Calculated properties

3C-CSi, C$_{Si}$–B$_{Si}$ center, 3C polytype, charge 0, spin 1/2, about Cs symmetry, nucleus: C with 4 C at 1.57 to 1.68 Å, part of the defect, 1.57 Å from the atom with the most spin / DD-PBE0 on HSE06 geometries / ¹³C isotropic hyperfine parameter a$_{iso}$: -21.2 MHz / b(¹³C) (where A∥ = a + 2b): 0.73 MHz / N↑ − N↓ in the atom's Voronoi cell: -0.006 electrons
C (Fd-3m), S on C's site, charge -1, spin 1/2, about C2v symmetry, nucleus: C with 3 C at 1.44 to 1.54 Å and 1 S at 1.71 Å, 1.71 Å from the atom with the most spin, mean of 2 alike / DD-PBE0 on HSE06 geometries (remark: probably depends on the cell's size) / ¹³C isotropic hyperfine parameter a$_{iso}$: 6.22 MHz / b(¹³C) (where A∥ = a + 2b): 1.45 MHz / N↑ − N↓ in the atom's Voronoi cell: 0.021 electrons